AuYBaTe3 in #11 by PBEsol -> elastic Debye temperature 164.9 K
MgCd4Te5 in I-4m2 by PBEsol -> elastic Debye temperature 162.8 K
In2MgGeN4 in #121 by PBEsol -> elastic Debye temperature 466.8 K
PdCa2H4 in #139 by vdW-DF-cx -> elastic Debye temperature 421.6 K
Sn2CdBeP4 in #82 by r2SCAN -> elastic Debye temperature 357.2 K
fergusonite YNbO4 in C2/c by PBEsol -> elastic Debye temperature 505.7 K
ScSeH in #187 by PBEsol -> elastic Debye temperature 551.5 K
Ni2CuSn in I4/mmm by PBEsol -> elastic Debye temperature 335.8 K
In5PN2Sb2 in C2/m by PBEsol -> elastic Debye temperature 209.5 K
Li3YAs2 in P-3m1 by r2SCAN -> elastic Debye temperature 439.0 K
Al4Rh3Cu in #47 by HSE06 -> elastic Debye temperature 421.6 K
BaCN2 in C2/m by PBEsol -> elastic Debye temperature 196.9 K